Within r2SCAN+rVV10, Bi2MgSrK2 (No. 26) is found to have an EFG tensor eigenvalue V_zz for Sr of 2.22 ×10²¹ V/m², an EFG asymmetry parameter η at the Sr site of 0.02, a Sr quadrupolar coupling constant C_Q (absolute value) of 16.4 MHz, a maximum strontium nuclear quadrupole resonance (NQR) frequency of 2.73 MHz, an EFG tensor eigenvalue V_zz for Mg of -0.72 ×10²¹ V/m² and an EFG asymmetry parameter η at the Mg site of 0.78.